First-principles data

SnGeTe2 (space group R-3m), +6.75% shear strain between [1-100] and [0001]
functional: PET-OMAD-S (machine-learned potential)
E(ε) − E(0): 20.52 meV atom⁻¹
σ_shear: 3.481 GPa